Simulation summary

Formula & Symmetry & Case & Theory & Remark & Result \\
\hline
TiTaCoAl & Pmmm & shear strain of +3.38% between the [001] and [100] directions & r2SCAN meta-GGA & - & density of states within about 0.2 eV of the Fermi level 1.007 states/eV per atom; mean Fermi velocity 3.411 10⁵ m/s \\
In$_2$NP & R3m & - & r2SCAN meta-GGA & - & density of states within about 0.2 eV of the Fermi level 0.100 states/eV per atom \\
TiNbC2 & P4/mmm & - & r2SCAN meta-GGA & - & density of states within about 0.2 eV of the Fermi level 0.310 states/eV per atom; mean Fermi velocity 6.557 10⁵ m/s \\
CoAu$_2$Cu & C2/m & 3 GPa & DFT (PBEsol) & - & density of states within about 0.2 eV of the Fermi level 1.004 states/eV per atom; spin polarisation near the Fermi level -71.93 %; largest spin moment on one atom 1.687 μB \\
CrB-type calcium monosilicide & - & 6 GPa & DFT (PBE) & - & density of states within about 0.2 eV of the Fermi level 0.443 states/eV per atom \\
Ge$_6$O & P-31m & 10 GPa & r2SCAN meta-GGA & doubtful: the k-mesh, or the interpolation on it, may be too coarse & density of states within about 0.2 eV of the Fermi level 0.417 states/eV per atom \\
AlV & P-6m2 & +0.75% isotropic strain within the (0001) plane & DFT (PBE) & - & density of states within about 0.2 eV of the Fermi level 0.702 states/eV per atom; energy relative to the unstrained cell 1.665 meV/atom; mean in-plane stress, positive in tension 2.373 GPa \\
AlB2-type vanadium diboride & P6/mmm & uniaxially strained by +0.8% along [1-100] & DFT (PBEsol) & - & density of states within about 0.2 eV of the Fermi level 0.392 states/eV per atom; mean Fermi velocity 5.047 10⁵ m/s; energy relative to the unstrained cell 1.003 meV/atom; uniaxial stress, positive in tension 5.081 GPa \\